Computed values

unpassivated Rh(111) surface, reaction Ta(NMe2)5 → Ta(NMe2)4* + NMe2* (dissociative adsorption), 0.99 nm² cell by r2SCAN+rVV10 (remark: crowded by its periodic images; r2SCAN+rVV10's magnetism here may be an artefact) -> d(Ta–N) at the TS (bond cleaved) 2.93 angstrom, lower bound on the magnitude of the imaginary frequency at the transition state 30 cm⁻¹